| Compound | System | Theory | Remark | Conduction band minimum below the vacuum level [eV] |
|---|---|---|---|---|
| TiS2 | ultrathin sheet, lattice fixed to that of TiSe2 | HSE03 | - | 5.54 |
| PtS2 | ultrathin sheet, +2.4% equibiaxial in-plane strain | HSE06@PBE | - | 4.56 |
| WMoTe4 | ultrathin sheet, +1.6% equibiaxial in-plane strain | HSE06@PBE | doubtful: the k-points may have missed a band edge, or a crossing of bands | 3.64 |
| MoTe2 | ultrathin sheet, +1.6% in-plane uniaxial strain perpendicular to the shortest lattice vector | DFT-r2SCAN | - | 4.02 |
| InGaSe2 | ultrathin sheet, uniaxially strained by -1% along a shortest lattice vector | HSE06@PBE | doubtful | 4.00 |
| Sn2Cd2P2IBr | ultrathin sheet | DFT-PBEsol | doubtful | 4.39 |
| SnGeSSe | ultrathin sheet, uniaxially strained by +1% along a shortest lattice vector | HSE06@PBE | doubtful: the k-points may have missed a band edge, or a crossing of bands | 3.42 |
| MgCdCl4 | ultrathin sheet, lattice fixed to that of MgZnCl4 | DFT-PBE | - | 3.28 |
| In6TeSSe4 | ultrathin sheet, +1.6% in-plane uniaxial strain perpendicular to the shortest lattice vector | DFT-r2SCAN | doubtful | 4.25 |
| GaTe | ultrathin sheet, +1.5% equibiaxial in-plane strain | rev-vdW-DF2 | - | 4.05 |
| Sn3PbS2Se2 | sheet, -1.5% biaxial strain in its plane | optB88-vdW | doubtful | 3.25 |
| CaSn3O4 | ultrathin sheet | HSE06@PBE | doubtful | 3.10 |
| HfSnS4 | ultrathin sheet, lattice fixed to that of TiSnS4 | DFT-HSE06 | - | 6.03 |
| As2Br2ClI3 | sheet | PBEsol+D3 | doubtful | 3.83 |
| SnO | sheet, -2% biaxial strain in its plane | DFT-PBEsol | - | 2.64 |
| Bi2Se2Te | ultrathin sheet, +2% equibiaxial in-plane strain | DFT (LDA) | - | 5.24 |
| PtSSe | ultrathin sheet, +4.8% equibiaxial in-plane strain | DFT-PBEsol | doubtful | 4.77 |
| Mo2S2SeTe | ultrathin sheet | DFT-HSE06 | doubtful | 3.41 |
| Sc2Se2Te | ultrathin sheet, +2.4% equibiaxial in-plane strain | DFT-PBEsol | - | 4.62 |
| SnPtS4 | ultrathin sheet | rSCAN | - | 5.06 |
| Sb2AsPO8 | sheet | HSE06@PBE | doubtful | 2.37 |
| W3S4Se2 | ultrathin sheet, uniaxially strained by +3% along a shortest lattice vector, transverse dimensions unchanged | DFT-PBE | doubtful | 3.52 |
| H2ZnO2 | ultrathin sheet, +1% equibiaxial in-plane strain | DFT-PBEsol | - | 1.55 |
| Sb2AsPSe8 | ultrathin sheet | HSE06@PBE | - | 4.51 |